crystal, space group, theory, result
monoclinic Rh3Te4, C2/m, r²SCAN, stiffness matrix element C11 128 GPa; stiffness matrix element C12 66.7 GPa; stiffness matrix element C13 46.0 GPa; stiffness matrix element C22 166 GPa; stiffness matrix element C23 84.1 GPa; stiffness matrix element C33 155 GPa
BaScSe2F, P4/mmm, r²SCAN, stiffness matrix element C11 129 GPa; stiffness matrix element C12 37.5 GPa; stiffness matrix element C13 28.5 GPa; stiffness matrix element C33 150 GPa; stiffness matrix element C44 36.0 GPa; stiffness matrix element C66 36.9 GPa